With r2SCAN+rVV10, we obtain for NaZn(OH)3·3H2O (P-1) an elastic constant (C44) of 10.6 GPa, an elastic constant (C55) of 8.2 GPa, an elastic constant (C66) of 11.2 GPa, an elastic constant (C14) of 0.9 GPa, an elastic constant (C15) of 0.4 GPa and an elastic constant (C16) of -2.6 GPa.
Calculations on TlBaZnBr5 (C2/c) with r2SCAN+rVV10 yield a nearest neighbours (Zn–Br) of 2.41 Å, a nearest neighbours (Ba–Br) of 3.07 Å and a nearest neighbours (Tl–Br) of 3.15 Å.
Calculations on Ca2FeN2 (Pnma) with r2SCAN yield a formation energy of -0.81 eV per atom.
Calculations on CsAt2 (I4/mmm) with r2SCAN+rVV10 shifted to the HSE06 gap yield an onset of direct absorption at 10 per μm of 1.87 eV and an efficiency of an ideal solar cell 0.5 μm thick by direct absorption of 24.5 %.
With r2SCAN+rVV10, we obtain for ThNI (thorium nitride iodide) (P4/nmm) an elastic constant (C11) of 146 GPa, an elastic constant (C12) of 37.0 GPa, an elastic constant (C13) of 16.7 GPa, an elastic constant (C33) of 27.8 GPa, an elastic constant (C44) of 15.7 GPa and an elastic constant (C66) of 67.4 GPa.
With r2SCAN, we obtain for LaAuInGa (F-43m) an elastic constant (C11) of 91.8 GPa, an elastic constant (C12) of 62.4 GPa and an elastic constant (C44) of 7.9 GPa.
Calculations on CsSrCuF6 (Imma) with r2SCAN yield a volume of 17.1 Å³ per atom.
With r2SCAN, we obtain for MnNi9Ga2 (P4/mmm) a width of hyperbolic range of 0.00 eV and a mean interband ε2 from 800 to 2500 nm of 46.
With r2SCAN, we obtain for Ti2Ni3Pd3 (Pmmm) a mean Bader charge (Ti) of 1.53 e, a mean Bader charge (Ni) of -0.31 e and a mean Bader charge (Pd) of -0.70 e.
With r2SCAN+U, we obtain for Sr2PuHfO6 (C2/m) a magnetisation of 0.32 T.
Calculations on C5H8BF3N2 (P21/m) with r2SCAN+rVV10 shifted to the HSE06 gap yield an onset of direct absorption at 1 per μm of 5.86 eV, a computed onset above band gap of 0.69 eV, an onset of direct absorption at 10 per μm of 5.90 eV, a direct absorption at 589 nm of 0.00 per μm and an efficiency of an ideal solar cell 0.5 μm thick by direct absorption of 0.0 %.
With r2SCAN, we obtain for TlLa(SeO3)2 (C2/c) an electrons per atom (filled shells, Tl 6s) of 1.9, a band centre from the valence band top (filled shells, Tl 6s) of -2.67 eV, an electrons per atom (filled shells, Tl 6p) of 0.5, a band centre from the valence band top (filled shells, Tl 6p) of -2.30 eV, an electrons per atom (filled shells, La 5d) of 1.1 and a band centre from the valence band top (filled shells, La 5d) of -3.23 eV.
With r2SCAN, we obtain for TlGdMo2O8 (P-3m1) a magnetisation of 0.34 T.
Calculations on CaPtAu3 (Cmcm) with r2SCAN yield an absorption of a small sphere in water (400 to 700 nm) of 19 μm²/μm³ and an absorption of a small sphere in water (700 to 1350 nm) of 6.1 μm²/μm³.
Calculations on PdC6N2H18Cl2 (C2/m) with r2SCAN+rVV10 yield an electron density of states mass of 2.1 m_e, an effective density of conduction states at 300 K of 7.9e+19 per cm³, a distance to the next conduction band of 2.68 eV, a hole mass of 19 m_e, a hole density of states mass of 17 m_e and an effective density of valence states at 300 K of 1.8e+21 per cm³.
With r2SCAN, we obtain for Ta2V3Fe (R-3m) a mean Bader charge (Ta) of 0.40 e, a mean Bader charge (V) of 0.16 e and a mean Bader charge (Fe) of -1.28 e.